| formula | space group | theory | result |
|---|---|---|---|
| CoRhAs | Pnma | r2SCAN meta-GGA | ⟨q_Bader⟩(Co) 0.20 e; ⟨q_Bader⟩(Rh) -0.08 e; ⟨q_Bader⟩(As) -0.12 e |
| monoclinic BiCu(PO₄)₂ | No. 11 | r²SCAN+U | calculated fundamental gap including spin–orbit effects 0.00 eV |